IrN2 (iridium dinitride) (space group #14), uniaxial ε_[100] = +1.5%, ε_⊥ = 0 by DFT (LDA) -> calculated smallest direct gap 0.966 eV
Cu2CdGeTe4 (space group I-42m) by r²SCAN0 -> calculated smallest direct gap 1.439 eV